HoN2PaSe (I4mm); r2SCAN; mn* parallel to the (001) plane: 1.3 m₀; electron m* (∥ c): 2.8 m₀
O5Sc2Se2Ti2 (I4/mmm); r2SCAN; mn* parallel to the (001) plane: 0.65 m₀